Computed values

orthorhombic AlInSe₃ [No. 36], calculated at 600 K by r2SCAN+rVV10 => median vg of heat-carrying phonons along the κ_max direction 1.6 km s⁻¹, median relaxation time of heat-carrying phonons along the highest-κ direction 9.4 ps
hexagonal InS [No. 194], calculated at 300 K by r2SCAN+rVV10 => median phonon group velocity (heat-carrying modes, minimum-κ direction) 0.83 km s⁻¹, median phonon scattering time for heat-carrying modes in the direction of poorest heat conduction 59 ps
tetragonal MnSmSbO [No. 129], calculated at 300 K by r2SCAN => median phonon group velocity (heat-carrying modes, minimum-κ direction) 1.5 km s⁻¹, median phonon scattering time for heat-carrying modes in the direction of poorest heat conduction 45 ps
tetragonal VTe [No. 129], calculated at 600 K by r2SCAN+rVV10 => median phonon group velocity (heat-carrying modes, minimum-κ direction) 1.1 km s⁻¹, median phonon scattering time for heat-carrying modes in the direction of poorest heat conduction 33 ps